When the reaction Si3H8(g) → Si3H7* + H* (dissociative adsorption) at the two atoms of one dimer (bare Si and bare Si) on Si(001) 2x1 (rest of the surface covered with Cl) (simulation cell of area 2.36 nm²) is calculated with transition-state theory on RPBE//r2SCAN+rVV10 (remark: r2SCAN+rVV10 missed its lab check on barriers), the decadic logarithm of the rate of passage over the barrier (s⁻¹ per empty site) starting from gas at 1 Torr and 400 °C is -3.4, the decadic logarithm of the rate of passage over the barrier (s⁻¹ per empty site) starting from gas at 1 Torr and 600 °C is -2.5, the decadic logarithm of the rate of passage over the barrier (s⁻¹ per empty site) starting from gas at 1 Torr and 800 °C is -1.9 and the decadic logarithm of the rate of passage over the barrier (s⁻¹ per empty site) starting from gas at 1 Torr and 1000 °C is -1.5.
When Rh diffusion via vacancies in TiSi2 (space group Fddd) (starting from Rh_Si + V_Si, lowest-energy pair with Rh moved to the Ti site, axes a < b < c) is calculated with RPBE on r2SCAN geometries (remark: not checked against measurements; activation energies built on it missed their lab check), the barrier to long-range 3D migration is 1.34 eV and the highest saddle-point energy for solute jumps, relative to the most stable solute–vacancy pair is 1.35 eV.
When the Ge–Ge bond-breaking reaction of N(CH3)4⁺/OH⁻ with GeH2(OH)-GeH3, a cluster model for germanium, in water (associative mechanism, 3 additional explicit waters, preformed etchant complex at 1 mol/L) is calculated with ωB97M-V/C-PCM//B3LYP-D4 (remark: this method missed its lab check), the free energy of the pre-reaction complex with respect to the isolated reactants at 25 °C is 1.4 kJ mol⁻¹, the ΔG_TS1 referenced to the separate reactants (Ge–O bond making and H transfer, T = 25 °C) is 25.8 kJ mol⁻¹, the G(first intermediate, adduct) − G(separated reactants) at 25 °C is 19.1 kJ mol⁻¹, the Gibbs free energy of TS2 (Ge–Ge bond cleavage) relative to the separated reactants at 25 °C is 41.3 kJ mol⁻¹, the relative free energy of the bond-cleaved second intermediate bearing a new group on its center (25 °C, sum of isolated reactants set to zero) is 26.6 kJ mol⁻¹ and the free energy of the third activated complex (H transfer) relative to the sum of the individual reactant free energies at 25 °C is 53.2 kJ mol⁻¹.
When brittle cleavage parallel to the (10-10) crystallographic plane of ZrB2 (space group P6/mmm) (structure type: AlB2, bulk layer spacing at the cut: 0.91 Å, terminations of the two faces: B/Zr) is calculated with r2SCAN meta-GGA (remark: r2SCAN probably overstates the clean faces' magnetism), the cohesive stress at a rigid separation of 1.4 Å is 28.4 GPa, the cohesive stress at a rigid separation of 1.9 Å is 18.5 GPa, the cohesive stress at a rigid separation of 2.6 Å is 11.0 GPa and the cohesive stress at a rigid separation of 3.6 Å is 4.38 GPa.
When the recoil ejection of HfCl3 from the surface of chlorinated monoclinic HfO2(-111), with 2.3 terminal Cl and 6.9 bridging Cl per nm² (kick along the outward normal to the group HfCl3 as a whole with ligands that it shared with its neighbours, which has 4 Hf-O and 5 Cl-Hf bonds to the surface and whose Hf lies 2.16 Å below the highest atom, 1.31 nm² cell at 0 K) is calculated with r2SCAN meta-GGA, the avg. Bader charge (bonded O neighbors, pre-kick) is -1.27 e.
We ran a mean-field microkinetic model on optB88-vdW//rev-vdW-DF2 (worse than guessing on published processes) on thermal ALD of RuAl on Al-terminated RuAl(100) from Ru(C6H6)(chd), then AlH(CH3)2 (doses: 10 Pa for 2 s then 100 Pa for 10 s, with 5 s purges, chd: 1,3-cyclohexadiene) (remark: this model missed its lab check; growth from the precursor alone may be false; the model has no sink for the precursor's carbon, so any that stays limits growth; some by-products' volatility is assumed; growth, off the film's composition, with solid Al4C3 favoured; the co-reactant alone keeps depositing its own metal; not yet steady) and found that its net growth per cycle of ruthenium at a deposition temperature of 300 °C is 0.23 atoms/nm².
When an O atom (neighbours Ga at 1.82 Å (which has 5 O), Ga at 1.82 Å (4 O), Zn at 1.98 Å (4 O); 2.67 Å from the defect) at interstitial H (charge -1; as H on metal; nearest metals Ga at 1.5 Å, Zn at 2.4 Å, Ga at 2.5 Å, Ga at 2.9 Å and Ga at 3.3 Å) in amorphous ternary oxide containing gallium and zinc in a mole ratio of 2 to 1 is calculated with HSE06 ΔSCF on r2SCAN geometries (remark: not checked against measurements; a learned potential made the glass; usually not the lowest form at this charge; without the cell's charged background, about 0.2 eV higher per unit of positive charge), the O 1s core-level shift (CLS) from the mean O binding energy in the pristine film is -0.20 eV.
We ran DD-r2SCAN on a substitutional C impurity at the N site in sinoite (Si2N2O) (net magnetization 1 μB (q = 0), 0 μB (q = -1)) (remark: such values missed their lab check) and found that its energy released on relaxing charge state 0 from the equilibrium geometry of charge state -1 to its own is 1.01 eV, its Huang–Rhys factor S for relaxation in charge state 0 from the geometry of charge state -1 is 13, its ħΩ (charge 0, 0/-1 configuration coordinate) is 68 meV, its energy released on relaxing charge state -1 from the equilibrium geometry of charge state 0 to its own is 1.02 eV, its Huang–Rhys factor S for relaxation in charge state -1 from the geometry of charge state 0 is 13 and its ħΩ (charge -1, 0/-1 configuration coordinate) is 71 meV.
We ran LAK on r2SCAN geometries on an O atom (bonded to 2 Ga and 1 Zn; 3.39 Å from the defect) at an O vacancy holding one H (charge +1; as H on metal; the missing O was bonded to 3 Ga and 1 Zn; nearest metals Ga at 1.7 Å, Ga at 2.1 Å, Ga at 2.3 Å, Zn at 2.8 Å and Ga at 3.5 Å) in amorphous Ga-Zn oxide (Ga:Zn = 5:1) (remark: such values missed their lab check; a learned potential made the glass) and found that its ¹⁷O quadrupole coupling C_Q (eQV_zz/h) is 5.25 MHz.
When the reaction Si-N + HBr → Si-Br + H-N of one molecule with one Si-N bond in Hf2Si2O5N2 in non-crystalline form (at one 1.75 Å bond picked for a low transition state and as typical, with the attacked Si bonded to 2 O and 2 N, and the leaving N to 3 Si at angles of 110° and 120° to the bond) is calculated with r2SCAN+rVV10 (remark: a learned potential made the glass; other bonds change too), the ZPE correction to the energy of the reactant complex (relative to the isolated molecule and pristine glass) is 0.09 eV.
We ran r2SCAN+rVV10 on the reaction Si-O + H2S → Si-SH + H-O of one molecule with one Si-O bond in amorphous SiO2 with one OH group to six Si (modelled as Si36O75H6) (at one 1.61 Å bond picked as typical, with the attacked Si bonded to 4 O, and the leaving O to 2 Si at an angle of 156° to the bond) (remark: the glass is a bond-switching model) and found that its ZPE correction to the energy of the reactant complex (relative to the isolated molecule and pristine glass) is 0.10 eV, its ZPE(TS) − ZPE(free gas) − ZPE(empty glass) is 0.00 eV and its ΔZPE of reaction (vs. free molecule + bare glass) is 0.13 eV.
When TS3 for Ti–O cleavage by HF in the TiO2 cluster model Ti(OH)3-OTi(OH)3 in aqueous solution (no further explicit waters, etchant at 1 mol/L, a path on which the metal first binds the new group; at this point: Ti-O breaks) is calculated with ωB97M-V/SMD//B3LYP-D4, the Wiberg bond index of the Ti–O bond to the leaving group is 0.06, the IAO charge on the central Ti atom is 1.57 e and the net atomic charge of the leaving O from IAO population analysis is -0.77 e.